{"compound": "Nb2GaN", "space_group": "P63/mmc", "system": "Zn substituting for Ga, 25% Zn", "method": "LDA (VWN)", "density of states within about 0.4 eV of the Fermi level [states/eV per atom]": 0.487}
{"compound": "ScCrW4", "space_group": "Cm, monoclinic", "method": "r2SCAN+rVV10", "energy of formation [eV per atom]": 0.20}
{"compound": "Fe2Co3Ni2", "space_group": "C2/m, monoclinic", "system": "(100) facet, 7.7 Å thick", "method": "hybrid DFT (HSE06)", "remark": "doubtful", "work function [eV]": 3.84}
{"compound": "HfNi2Si2", "space_group": "I4/mmm, tetragonal", "system": "substitutional Mo on the Ni site, substitution level 1/10", "method": "DFT (r2SCAN)", "density of states within about 0.4 eV of the Fermi level [states/eV per atom]": 0.521}
{"compound": "Heusler ErPd2In", "system": "(110) facet, 9.4 Å thick", "method": "CHGNet 0.3.0 (machine-learned potential)", "surface energy [J/m²]": 0.58}
{"compound": "Y3ScIn4N8", "space_group": "Cm, monoclinic", "system": "neutral vacancy on the N sublattice (next to 4 In and 2 Y), 32-atom cell, chemical potentials of the pure elements", "method": "r2SCAN+rVV10", "defect formation energy [eV]": 2.54}
{"compound": "GeSi8C", "space_group": "Cm, monoclinic", "system": "neutral antisite Ge on the Si sublattice (site 3 of 8), 60-atom simulation cell", "method": "DFT (r2SCAN)", "mean outward shift of the defect site's first shell of neighbours [Å]": 0.032, "largest shift of a host atom [Å]": 0.039}
{"compound": "Hf3GeCN", "space_group": "P-3m1", "method": "DFT (r2SCAN)", "density of states within about 0.4 eV of the Fermi level [states/eV per atom]": 0.297}
{"compound": "In7GaSe4S4", "space_group": "P1", "system": "neutral In vacancy (site 3 of 7), 32-atom cell", "method": "rVV10", "mean outward shift of the defect site's first shell of neighbours [Å]": -0.369, "largest shift of a host atom [Å]": 1.628}
{"compound": "LaRh2Si2", "space_group": "I4/mmm, tetragonal", "system": "(100) facet, 8.2 Å thick", "method": "DFT-PBEsol", "surface energy [J/m²]": 1.75}
{"compound": "CaLaYAg", "space_group": "P4mm, tetragonal", "system": "(110) facet, 12.8 Å thick", "method": "r2SCAN+D3(BJ)-ATM", "density of states within about 0.2 eV of the Fermi level [states/eV per atom]": 1.076}
{"compound": "Hf2ZrRhAu2Al3", "space_group": "Amm2, orthorhombic", "system": "(010) facet, 5.8 Å thick", "method": "hybrid DFT (HSE06)", "density of states within about 0.2 eV of the Fermi level [states/eV per atom]": 0.464}
{"compound": "ZrCuGe", "space_group": "Pnma", "system": "(001) surface, 14.6 Å film", "method": "r2SCAN+SOC", "remark": "doubtful: it includes the strain energy of another functional's geometry", "surface energy [J/m²]": 2.15}
{"compound": "Zr3Zn4In2", "space_group": "C2/m", "system": "(010) surface, 4.4 Å film", "method": "DFT (r2SCAN)", "mean distance to the nearest neighbour [Å]": 2.819, "distance between the film's outermost nuclei [Å]": 3.209, "shortest distance between two atoms [Å]": 2.726}
{"compound": "B2 VRu", "space_group": "Pm-3m", "system": "K substituting for V, 1 in 16", "method": "DFT-PBEsol", "substitution energy [eV]": 5.07}
{"compound": "BaAg2SiSTe3", "space_group": "P1", "system": "Sb substituting for S, 1 in 4", "method": "PBEsol+D3(BJ)", "remark": "doubtful: it includes the strain energy of another functional's geometry", "substitution energy [eV]": 2.51}